DFT results

LiRh3 (Imm2) / HSE06 (remark: not checked against measurements) / combined area of the spin-up and spin-down Fermi surfaces 46.1 Å⁻² / ⟨v_F⟩ 7.52 ×10⁵ m/s / N(E_F) 0.574 states/(eV atom)
H⁺ dissociation from aqueous [Mg(C6H5O7)(H2O)3]⁻ to form [Mg(C6H5O7)(OH)(H2O)2]²⁻, ligand, in any protonation state: citrate / ωB97M-V/SMD//B3LYP-D4 with no outer waters and a literature proton hydration energy (remark: this method missed its lab check; the method's mean absolute error on like measurements is 4.1 log units) / −log₁₀ K_a (T = 25 °C) 13.2 / standard reaction Gibbs energy at 25 °C 75.1 kJ mol⁻¹
Si(100)-(2×1) with every dimer capped by one OH and one H, the OH groups aligned on one side of the row, P atom (in Cl2P; bonded to 2 Cl, and to Si of the surface) of reacted PCl3 (split into Cl2P (on Si) and Cl (on Si)), coverage = 0.85/nm2 / r²SCAN on r²SCAN+rVV10 geometries (remark: the surface is metastable, as it has a lower form; other products may be lower; less sure, as electrons probably drifted into a level that the hole pulls down) / P Bader charge (core-hole state, incl. hole charge) 0.26 e / Bader electron gain ΔN of the adsorbate in response to core ionization (overestimates the transferred charge) 0.47
a free-standing (110) film of 8 cation layers cut from polar orthorhombic (Pca21) Hf0.5Zr0.5O2, polar axis c, Hf and Zr in alternate planes, with 1 × (O added as a peroxide) on each face per 37 Å² cell / r²SCAN+rVV10 (remark: not checked against measurements) / relative change in interlayer spacing from the bulk value for cation layers 1 and 2 (layer 1 at the surface, mean of the two faces) -8.2 % / relative change in interlayer spacing from the bulk value for cation layers 2 and 3 (layer 1 at the surface, mean of the two faces) 3.2 % / relative change in interlayer spacing from the bulk value for cation layers 3 and 4 (layer 1 at the surface, mean of the two faces) -1.2 % / relative change in interlayer spacing from the bulk value for cation layers 4 and 5 (layer 1 at the surface, mean of the two faces) 0.6 %
cluster of 6 tin atoms on an octahedrally coordinated (1T) HfS2 monolayer, unreacted with the surface / r²SCAN+rVV10 (remark: this method missed its lab check) / heaped or upright minus flat-lying energy difference -0.64 eV
IrCl3 on NH-precovered Ir(111) (7.8 NH/nm²), A = 1.03 nm² / optB88-vdW//rev-vdW-DF2 (remark: the same calculation in rev-vdW-DF2 missed its lab check on clean surfaces; the layer rearranges into a higher form than its reference, and a lower one may exist; an adsorbed state may be short-lived; it may split as it lands; the layer has a lower arrangement that the search missed) / change in adsorption energy relative to the clean surface (positive = weaker binding) 0.39 eV
amorphous form of ZrF4, reaction Zr(C2H5)* + 3 F* → Zr vacancy + ZrF3(C2H5)(g) at a top Zr atom (originally bonded to 6 F), cell area 1.39 nm² / rev-vdW-DF2//r²SCAN+rVV10 (remark: not checked against measurements; one site of one small amorphous model) / desorption energy of the volatile etch product 2.53 eV
amorphous-phase In2O3, In atom (bonded to 5 O at 2.04 to 2.16 Å), quenched structure 5, no defects / r²SCAN (remark: such values missed their lab check, which had only other elements; a learned potential made the glass) / C_Q (e²qQ/h) of ¹¹⁵In 101 MHz / EFG asymmetry parameter η 0.25
ZrSiO4 (I41/amd), La on Zr's site next to N on O's site, charge +1, spin 1/2, about C1 symmetry / HSE06 (remark: a lower, rearranged state exists) / total spin population on the La atoms 0.02 electrons / total spin population on the N atoms 0.67 electrons / total spin population on the O atoms 0.30 electrons / total spin population on the Si atoms 0.01 electrons / total spin population on the Zr atoms 0.01 electrons
MgZnSe2 (P-4m2), Pb on Mg's site, an ordered alloy / HSE06 / E_ZPL (electron capture, initial charge +1) 1.72 eV / lattice relaxation energy for electron capture by the +1 charge state 0.35 eV / mean phonon energy of the q → q − 1 electron-capture transition with q = +1 25 meV / S (Huang–Rhys, lower bound) for e⁻ capture at q = +1 14.4 / classical CC-diagram barrier to nonradiative electron trapping by a defect of charge +1 1.32 eV / emission peak energy for radiative electron capture in charge state +1 1.36 eV
otherwise H-passivated InN(0001) slab with the 2×2 N-adatom structure, reaction C2H5* + H* → C2H6(g) (recombinative desorption) at an adatom and the nearest rest atom (N-C2H5 and In-H), surface supercell of 1.30 nm² / r²SCAN+rVV10 / zero-point vibrational energy correction to the barrier height -0.11 eV
interstitial O in amorphous Ga-Zn oxide (Ga:Zn = 5:1), at a site where it rests at charge 0 as a peroxide ion, with O bonded to Ga at 1.92 Å, Ga at 2.02 Å, and O bonded to Zn at 1.99 Å, Ga at 2.05 Å / r²SCAN (remark: a learned potential made the glass; not checked against measurements, and a related check on crystals missed; a single hole may be bound too weakly; one site in one model) / effective electron correlation energy (U) 0.09 eV